{"compound": "Pd3Ni7(310)", "space_group": "No. 12", "method": "r2SCAN meta-GGA", "work function [eV]": 4.6}
{"compound": "AlTi2B6(0001)", "space_group": "No. 191", "method": "r2SCAN meta-GGA", "work function [eV]": 4.7}
{"compound": "ZnCuFe(103)", "space_group": "No. 129", "method": "r2SCAN meta-GGA", "work function [eV]": 4.6}
{"compound": "V8N(310)", "space_group": "No. 136", "method": "r2SCAN meta-GGA", "work function [eV]": 4.2}
{"compound": "ZnEuGe(0001)", "space_group": "No. 194", "method": "r2SCAN meta-GGA", "work function [eV]": 2.0}
{"compound": "Cu3Ti2(112)", "space_group": "No. 129", "method": "DFT (PBEsol)", "work function [eV]": 3.9}
{"compound": "Ga2NiCa(010)", "space_group": "No. 63", "system": "no spin", "method": "r2SCAN meta-GGA", "work function [eV]": 2.4}
{"compound": "ZnFe(100)", "space_group": "No. 123", "method": "r2SCAN meta-GGA", "work function [eV]": 4.2}